[PBE0] magnesium metaborate in P21/c: computed direct band gap = 8.10 eV, mass density = 2.79 g/cm³, decomposition energy (negative if stable) = 59 meV atom⁻¹
[r²SCAN] sodium magnesium fluoride in Im-3: mass density = 3.06 g/cm³, decomposition energy (negative if stable) = 13 meV atom⁻¹, E_coh = 4.58 eV atom⁻¹ [experiment: NaMgF3 (neighborite, Pnma): density = 3.03 g/cm³ (measured specific gravity)]
[r²SCAN] YRu2B2C(110) surface in I4/mmm: surface formation energy = 1.7 J/m2
[r²SCAN] CuMn2O4 in Imma: maximum local magnetic moment = 3.28 μ_B, magnetic polarization J = 0.00 T, energy of the lowest non-ferromagnetic order relative to the ferromagnetic state = -12 meV per magnetic atom
[r2SCAN+rVV10] (HPOF2)(PF3) in P21/m: ΔH_f = -2.2 eV atom⁻¹
[r2SCAN+U+rVV10] rubidium nickel chloride in P63/mmc: ΔH_f = -1.6 eV atom⁻¹
[r²SCAN] Ni5Be4B in P4/m: mass density = 6.65 g/cm³, decomposition energy (negative if stable) = 35 meV atom⁻¹, E_coh = 4.85 eV atom⁻¹, density of states at the Fermi level = 0.41 per eV per atom
[HSE06 with spin-orbit coupling] AuGaTe2 in Ibam: HSE06 lowest direct band gap minus fundamental band gap, both including spin–orbit coupling = 0.00 eV
[r²SCAN] Ca2LuRuO6 in P42/n: ΔH_f = -2.7 eV atom⁻¹
[r²SCAN] Ce2Ni3Zn14 in R-3m: volume per atom = 15 Å³ per atom
[r²SCAN] Si2BON3 in P-62c: mass density = 2.48 g/cm³, decomposition energy (negative if stable) = 40 meV atom⁻¹, E_coh = 6.34 eV atom⁻¹
[r²SCAN] Li5ON in Imm2: magnetic moment = 0.0 μB per atom